DFT results

r²SCAN predicts that V3Fe5Zn2 (space group P4mm) has a net spin moment of 0.34 Bohr magnetons per atom.

r²SCAN gives the lithium barium iodide Li2BaI4 (space group I422, tetragonal) a net spin moment of 0.00 Bohr magnetons per atom.

r²SCAN gives the barium zirconium phosphide Ba5Zr2P3 (space group P2/m, monoclinic) (remark: the magnetic order is undecided) a net spin moment of 0.09 Bohr magnetons per atom.

r²SCAN predicts that intermetallic ReFe4 (space group Fmmm, orthorhombic) has a net spin moment of 0.00 Bohr magnetons per atom.